We ran r2SCAN+rVV10 on the reaction In-O + H2S → In-SH + H-O of one molecule with one In-O bond in a-In₂O₃ (at one 2.32 Å bond picked for a low product, with the attacked In bonded to 5 O, and the leaving O to 4 In at angles of 90°, 105° and 135° to the bond, before the molecule comes) (remark: a learned potential made the glass) and found that its Bader charge of the attacked In is 1.90 e and its Bader charge of the leaving O is -1.28 e.